gaseous AlClI, name: chloroiodoaluminium; binary-encounter-Bethe (BEB) theory on Hartree-Fock orbitals with an ωB97M-V threshold (remark: not checked against measurements); electron-impact TICS at 70 eV: 11.3 Å²; electron-impact TICS at 100 eV: 10.3 Å²; electron-impact TICS at 200 eV: 7.54 Å²; electron-impact TICS at 500 eV: 4.14 Å²; electron-impact TICS at 1000 eV: 2.44 Å²
gaseous Co(NH2)2, name: diamidocobalt; binary-encounter-Bethe (BEB) theory on Hartree-Fock orbitals with an ωB97M-V threshold (remark: not checked against measurements; its ionization threshold is unsure; Hartree-Fock's electronic state may differ from DFT's); electron-impact TICS at 70 eV: 8.34 Å²; electron-impact TICS at 100 eV: 8.36 Å²; electron-impact TICS at 200 eV: 7.09 Å²; electron-impact TICS at 500 eV: 4.49 Å²; electron-impact TICS at 1000 eV: 2.83 Å²
gaseous GeCl3(NiPr2), name: trichloro(diisopropylamino)germane; binary-encounter-Bethe (BEB) theory on Hartree-Fock orbitals with an ωB97M-V threshold (remark: not checked against measurements); electron-impact TICS at 70 eV: 28.7 Å²; electron-impact TICS at 100 eV: 28.0 Å²; electron-impact TICS at 200 eV: 22.1 Å²; electron-impact TICS at 500 eV: 12.9 Å²; electron-impact TICS at 1000 eV: 7.77 Å²
gaseous V(SH)4, name: tetrakis(sulfanyl)vanadium; binary-encounter-Bethe (BEB) theory on Hartree-Fock orbitals with an ωB97M-V threshold (remark: not checked against measurements; its ionization threshold is unsure; Hartree-Fock's electronic state may differ from DFT's); electron-impact TICS at 70 eV: 18.4 Å²; electron-impact TICS at 100 eV: 17.5 Å²; electron-impact TICS at 200 eV: 13.4 Å²; electron-impact TICS at 500 eV: 7.64 Å²; electron-impact TICS at 1000 eV: 4.58 Å²
gaseous Si2H5, name: disilanyl radical; binary-encounter-Bethe (BEB) theory on Hartree-Fock orbitals with an ωB97M-V threshold (remark: not checked against measurements); electron-impact TICS at 70 eV: 8.77 Å²; electron-impact TICS at 100 eV: 8.04 Å²; electron-impact TICS at 200 eV: 5.84 Å²; electron-impact TICS at 500 eV: 3.19 Å²; electron-impact TICS at 1000 eV: 1.88 Å²
gaseous Et2S2, name: diethyl disulfide; binary-encounter-Bethe (BEB) theory on Hartree-Fock orbitals with an ωB97M-V threshold (remark: not checked against measurements); electron-impact TICS at 70 eV: 18.2 Å²; electron-impact TICS at 100 eV: 17.4 Å²; electron-impact TICS at 200 eV: 13.5 Å²; electron-impact TICS at 500 eV: 7.71 Å²; electron-impact TICS at 1000 eV: 4.63 Å²
gaseous iPrNH2, name: isopropylamine; binary-encounter-Bethe (BEB) theory on Hartree-Fock orbitals with an ωB97M-V threshold (remark: not checked against measurements); electron-impact TICS at 70 eV: 10.7 Å²; electron-impact TICS at 100 eV: 10.5 Å²; electron-impact TICS at 200 eV: 8.39 Å²; electron-impact TICS at 500 eV: 4.93 Å²; electron-impact TICS at 1000 eV: 2.99 Å²
gaseous CoMe(CO), name: carbonyl(methyl)cobalt; binary-encounter-Bethe (BEB) theory on Hartree-Fock orbitals with an ωB97M-V threshold (remark: not checked against measurements; Hartree-Fock's electronic state may differ from DFT's); electron-impact TICS at 70 eV: 8.34 Å²; electron-impact TICS at 100 eV: 8.42 Å²; electron-impact TICS at 200 eV: 7.22 Å²; electron-impact TICS at 500 eV: 4.60 Å²; electron-impact TICS at 1000 eV: 2.90 Å²
gaseous HfCp(OH)3, name: (cyclopentadienyl)trihydroxohafnium; binary-encounter-Bethe (BEB) theory on Hartree-Fock orbitals with an ωB97M-V threshold (remark: not checked against measurements; Hartree-Fock's electronic state may differ from DFT's); electron-impact TICS at 70 eV: 19.3 Å²; electron-impact TICS at 100 eV: 19.2 Å²; electron-impact TICS at 200 eV: 15.8 Å²; electron-impact TICS at 500 eV: 9.56 Å²; electron-impact TICS at 1000 eV: 5.87 Å²
gaseous AlH3(NMe3), name: trihydrido(trimethylamine)aluminium; binary-encounter-Bethe (BEB) theory on Hartree-Fock orbitals with an ωB97M-V threshold (remark: not checked against measurements); electron-impact TICS at 70 eV: 14.5 Å²; electron-impact TICS at 100 eV: 13.9 Å²; electron-impact TICS at 200 eV: 10.8 Å²; electron-impact TICS at 500 eV: 6.20 Å²; electron-impact TICS at 1000 eV: 3.73 Å²
gaseous AlMe2(vinyl), name: dimethyl(vinyl)aluminium; binary-encounter-Bethe (BEB) theory on Hartree-Fock orbitals with an ωB97M-V threshold (remark: not checked against measurements); electron-impact TICS at 70 eV: 14.0 Å²; electron-impact TICS at 100 eV: 13.4 Å²; electron-impact TICS at 200 eV: 10.3 Å²; electron-impact TICS at 500 eV: 5.91 Å²; electron-impact TICS at 1000 eV: 3.55 Å²
gaseous SnMe3(OSiMe3), name: trimethyl(trimethylsiloxo)tin; binary-encounter-Bethe (BEB) theory on Hartree-Fock orbitals with an ωB97M-V threshold (remark: not checked against measurements); electron-impact TICS at 70 eV: 25.4 Å²; electron-impact TICS at 100 eV: 24.6 Å²; electron-impact TICS at 200 eV: 19.3 Å²; electron-impact TICS at 500 eV: 11.2 Å²; electron-impact TICS at 1000 eV: 6.77 Å²
gaseous YCl2I, name: dichloroiodoyttrium; binary-encounter-Bethe (BEB) theory on Hartree-Fock orbitals with an ωB97M-V threshold (remark: not checked against measurements; Hartree-Fock's electronic state may differ from DFT's); electron-impact TICS at 70 eV: 15.1 Å²; electron-impact TICS at 100 eV: 14.2 Å²; electron-impact TICS at 200 eV: 10.7 Å²; electron-impact TICS at 500 eV: 6.06 Å²; electron-impact TICS at 1000 eV: 3.62 Å²
gaseous SeH(OMe), name: hydrido(methoxo)selenium; binary-encounter-Bethe (BEB) theory on Hartree-Fock orbitals with an ωB97M-V threshold (remark: not checked against measurements); electron-impact TICS at 70 eV: 8.52 Å²; electron-impact TICS at 100 eV: 8.28 Å²; electron-impact TICS at 200 eV: 6.55 Å²; electron-impact TICS at 500 eV: 3.84 Å²; electron-impact TICS at 1000 eV: 2.32 Å²
gaseous GeHEt, name: ethylhydridogermanium; binary-encounter-Bethe (BEB) theory on Hartree-Fock orbitals with an ωB97M-V threshold (remark: not checked against measurements); electron-impact TICS at 70 eV: 9.98 Å²; electron-impact TICS at 100 eV: 9.38 Å²; electron-impact TICS at 200 eV: 7.08 Å²; electron-impact TICS at 500 eV: 3.99 Å²; electron-impact TICS at 1000 eV: 2.38 Å²
gaseous Te(NMe2)(OH), name: (dimethylamido)(hydroxo)tellurium; binary-encounter-Bethe (BEB) theory on Hartree-Fock orbitals with an ωB97M-V threshold (remark: not checked against measurements); electron-impact TICS at 70 eV: 14.0 Å²; electron-impact TICS at 100 eV: 13.5 Å²; electron-impact TICS at 200 eV: 10.7 Å²; electron-impact TICS at 500 eV: 6.24 Å²; electron-impact TICS at 1000 eV: 3.78 Å²